orthorhombic Ni8V3Nb (space group Immm) by r2SCAN (remark: without LO-TO splitting) => top optical phonon 288 cm-1
tetragonal SnIn2ZnN4 (space group I-4) by PET-OMAD-S (machine-learned potential) => elastic constant C44 81.63 GPa, Poisson's ratio (Hill average) 0.318, longitudinal speed of sound in a polycrystal 5.598 km/s, transverse speed of sound in a polycrystal 2.895 km/s, elastic Debye temperature 396.1 K
rhombohedral calcium hexafluoroplumbate(IV) (space group R-3) by HSE12s => calculated smallest direct gap 6.459 eV
trigonal Pt2Hf3SSe9 (space group P3m1), +1% strain applied along the [1-100] axis by OFR2 => calculated smallest direct gap 1.061 eV
tetragonal Ru3Ti2Y (space group P4/mmm) by PBEsol (remark: without LO-TO splitting) => top optical phonon 351 cm-1
orthorhombic Ir5Cr (space group Cmmm) by r2SCAN => net moment 0.18 μB/atom
rhombohedral PdRh (space group R-3m) by vdW-DF2 => resistivity times mean free path, ρλ (in the basal plane) 4.670 10⁻¹⁶ Ω m², resistivity times mean free path, ρλ (along c) 4.691 10⁻¹⁶ Ω m²
tetragonal Al2RhNb (space group P4/mmm) by r2SCAN => energy of formation -0.77 eV/atom
tetragonal magnesium gallium selenide (space group P-42m) by PBEsol+D3 => shear modulus (Hill average) 20.22 GPa, Young's modulus (Hill average) 52.80 GPa, elastic constant C11 66.40 GPa, elastic constant C12 49.47 GPa, elastic constant C13 32.22 GPa
B1 hafnium monocarbide by r2SCAN => energy of formation -1.14 eV/atom; vs experiment: formation enthalpy -52.3 kcal/mol (298 K)
tetragonal Cu2PdSc2 (space group I4/mmm) by HSE06 => volume 16.4 Å³/atom
tetragonal ZrTa2C3 (space group P4/nmm) by r²SCAN+SOC => calculated band gap 0.00 eV
monoclinic AgAuS4 (space group P2/c) by PBEsol => calculated band gap 0.23 eV
trigonal Ta2BaS6 (space group P-31m) by BLYP => lowest optical phonon at the zone centre (negative if imaginary) -72.01 cm⁻¹
hexagonal ZnCa3 (space group P-6m2) by HSE06 (remark: doubtful) => mean Fermi velocity 3.941 10⁵ m/s
rhombohedral In2AlGa2As5 (space group R3m) by r2SCAN => volume 25.0 Å³/atom
monoclinic WYMgBaO6 (space group Cm) by HSE06 => lowest optical phonon at the zone centre (negative if imaginary) 124.3 cm⁻¹
orthorhombic AuK2Br2Cl2 (space group Cmmm), -1.5% (001) biaxial strain by r²SCAN+D4+SOC => density of states within about 0.2 eV of the Fermi level 0.428 states/eV per atom, energy relative to the unstrained cell 1.625 meV/atom, mean in-plane stress, positive in tension -0.604 GPa
trigonal MoSiGe (space group P3_212) by AM05 => highest zone-centre vibration of the computed cell 360.1 cm⁻¹
monoclinic Sn2Pb2Se2STe (space group Cm) by HSE06 (remark: without LO-TO splitting) => top optical phonon 176 cm-1
orthorhombic PdTi5 (space group Cmmm) by EAM (force field) => volume 17.5 Å³/atom
trigonal ordered Hf0.5Ti0.5S2 (space group P-3m1), +1.2% (0001) biaxial strain by PBEsol on HSE06 bands + spin-orbit coupling (remark: doubtful) => hole mobility at 300 K (in the strained plane, on average) 14.11 cm²/(V s)
tetragonal MgLi2GeTe4 (space group I-4) by PBEsol (remark: doubtful) => mean electron mass 0.61 m_e
MgSbAs (space group Pna21) by PET-OMat-S (machine-learned potential) => shear modulus (Hill average) 15.33 GPa, Young's modulus (Hill average) 40.34 GPa, highest zone-centre vibration of the computed cell 284.6 cm⁻¹, energy of mixing from MgSb2 and MgAs2 in the Pna21 structure 6.626 meV/atom, Poisson's ratio (Hill average) 0.316, longitudinal speed of sound in a polycrystal 3.840 km/s
rhombohedral ordered Ge0.4Si0.6 (space group R-3m) by PBEsol => energy of formation 0.01 eV/atom
tetragonal SnV2 (space group I4/mmm) by rVV10 => volume 16.3 Å³/atom
orthorhombic SnZn2AuCa (space group Fmm2) by HSE06 => calculated band gap 0.00 eV
triclinic YLaO4 (space group P1) by r2SCAN => lattice constant a 5.567 Å, lattice constant b 5.583 Å, lattice constant c 5.828 Å, density 5.696 g/cm³, mean distance to the nearest neighbour 2.002 Å, shortest distance from Y to its first shell of neighbours 2.211 Å
tetragonal In5AlFe4Mn2 (space group I4/mmm) by PBEsol (remark: doubtful: the cell and its end members may not have kept one structure) => energy of mixing from MnFe2Al3 and MnFe2In3 in the P4/mmm structure 28.76 meV/atom
B2 InRh by TM => density of states within about 0.4 eV of the Fermi level 0.509 states/eV per atom
Cs4Ba3SrAs2Sb2 (space group Fmm2) by PBEsol (remark: doubtful) => hole mass (harmonic mean over directions) 0.909 m_e
orthorhombic Tl3LiFr2Cl6 (space group Amm2) by PBEsol => energy of formation -1.35 eV/atom